DD-PBE0 on HSE06 geometries run on 4H-SiC, arsenic-nitrogen pair (As(Si)–N(C)), 4H polytype, charge +1, spin 1/2, on the hexagonal site of C and the quasi-cubic site of Si, about Cs symmetry, nucleus: C with 3 Si at 1.88 to 1.90 Å and 1 As at 1.92 Å, 1.92 Å from the atom with the most spin finished: isotropic ¹³C hyperfine coupling a = 10.7 MHz, axial ¹³C hyperfine coupling b (A∥ = a + 2b) = 6.10 MHz, net spin on the atom (in its Voronoi cell) = 0.060 electrons